Calculated properties

At the r2SCAN level, an O atom (bonded to 1 In and 2 Ga; 3.87 Å from the defect) at an O vacancy (charge +2; the missing O was bonded to 3 In and 1 Zn; nearest metals Zn at 1.7 Å, In at 2.2 Å, In at 2.3 Å, Ga at 3.1 Å and Ga at 3.3 Å) in amorphous InGaZnO4 (remark: such values missed their lab check; a learned potential made the glass; includes a lasting rearrangement of the glass) shows a ¹⁷O NMR quadrupolar coupling parameter C_Q of 3.94 MHz and an electric field gradient asymmetry parameter of 0.13.